Computed values

Compound; System; Theory; Remark; Segregation energy at the most favourable site relative to the corresponding bulk TiSi2 site, negative if bound [eV]
W-for-Ti substitution at the (113) twin boundary of C54-TiSi2; solute density 1.4 per nm², axis labels chosen so that a < b < c; r2SCAN; "not checked against measurements; the solute's site lies off the boundary plane"; 0.02